Computed values

SrPdSn [P21/c] by DFT (r2SCAN) → real part ε_1 of the complex permittivity for 633 nm light -4.7, dielectric loss factor ε″ at 633 nm wavelength 18
Ba2Pd2Sn [No. 71] by DFT (r2SCAN) → real part ε_1 of the complex permittivity for 633 nm light 2.5, dielectric loss factor ε″ at 633 nm wavelength 12